## aqueous [Cd(OH)$_4$]²⁻ ion, tetrahedral configuration, multiplicity 1
ωB97M-V/SMD//B3LYP-D4 with no outer waters results
remark: a structure keeps a stray imaginary mode
lowest Wiberg bond order from Cd to hydroxide: 0.18
highest Wiberg bond order from Cd to hydroxide: 0.19

## 2H-tungsten disulfide in P6$_3$/mmc, interstitial Ru atom
r2SCAN+rVV10 results
remark: the spin is unsure; a lower state may be missing
unpaired electrons (charge +2): 0.0
unpaired electrons (charge -1): 1
unpaired electrons (charge -2): 0.0
local moment on the Ru atom (charge -1, in its PAW sphere): 0.40 μB

## CHCHCH adsorbed on Co/Si-terminated CoSi2(110)
rev-vdW-DF2 results
shortest bond from adsorbate C to surface Si: 1.87 Å
shortest bond from adsorbate C to surface Co: 2.08 Å
longest C-H bond length within the adsorbate: 1.10 Å
C-C bond length within the adsorbate: 1.42 Å

## ditantalum nitride (Ta$_2$N) in P-31m, O trapped at a vacancy of Ta, O adjacent to 5 Ta and 2 N
r²SCAN results
shortest O-Ta distance: 2.15 Å
shortest O-N distance: 2.55 Å
distance of O from the nearest ideal Ta site (a vacated one): 2.12 Å